Simulation summary

At the DFT-r2SCAN level, a neutral missing Cu atom (site 4 of 4) in monoclinic Au₅Cu₇ intermetallic (space group C2/m, no. 12) (supercell size: 36 atoms, chemical potential limit: Au-rich) shows a formation energy E_f of 0.68 eV.
At the WC level, neutral Al on the Ga site in orthorhombic Al₂Ga₂N₃P (space group Cmm2, no. 35) (32 atoms per supercell, pure elements as reference) (remark: doubtful: it includes the strain energy of another functional's geometry) shows a formation energy E_f of -1.39 eV.
At the PET-MAD-S 1.6 (machine-learned potential) level, neutral Sc on the In site in tetragonal Sc₃In₂Al intermetallic (space group P4/mmm, no. 123) (24 atoms per supercell, pure elements as reference) shows a formation energy E_f of 0.93 eV.
At the DFT-PBEsol level, neutral interstitial Li in trigonal TlGeVCl₆ (space group P312, no. 149) (27 atoms per supercell, pure elements as reference) shows a formation energy E_f of -2.09 eV.
According to r2SCAN+D3(BJ), neutral interstitial He in rhombohedral indium tin selenide (In₃Sn₃Se₈) (space group R3̄m, no. 166) (28 atoms per supercell, pure elements as reference) (remark: doubtful: it includes the strain energy of another functional's geometry) has a formation energy E_f of 0.19 eV.
According to DFT-PBEsol, neutral Ti on the Mo site (site 2 of 4) in a sheet of Mo₄TiS₈Se₂ (30 atoms per supercell, pure elements as reference) has a formation energy E_f of -0.49 eV.
According to DFT-PBEsol, neutral Ti on the Te site in a sheet of TiZrSe₂Te₂ (36 atoms per supercell, pure elements as reference) has a formation energy E_f of 2.14 eV.
At the r2SCAN+D3(BJ) level, neutral interstitial Te in trigonal Sn₃TiS₆Te₂ (space group P3m1, no. 156) (36 atoms per supercell, pure elements as reference) (remark: doubtful: the cells may differ in a second way, such as a distortion that only some of them made, so their differences needn't come from the stated change) shows a formation energy E_f of 1.89 eV.